{"compound": "double perovskite strontium yttrium tantalate", "system": "hole carriers", "method": "HSE06 with spin–orbit coupling", "remark": "The holes are so heavy that they may hop rather than move in bands, which the calculation assumes", "Seebeck coefficient at 300 K (doping 1e+18 per cm³) [μV/K]": 809, "Seebeck coefficient at 300 K (doping 1e+19 per cm³) [μV/K]": 611, "Seebeck coefficient at 300 K (doping 1e+20 per cm³) [μV/K]": 412, "Seebeck coefficient at 300 K (doping 1e+21 per cm³) [μV/K]": 213}
{"compound": "SrCo2P2O8", "space_group": "P-1", "method": "r2SCAN+U and HSE06", "strongest infrared line [cm-1]": 1068, "strongest infrared line's intensity [km/mol]": 1239, "total infrared intensity [km/mol]": 8048, "highest polar longitudinal frequency [cm-1]": 1186}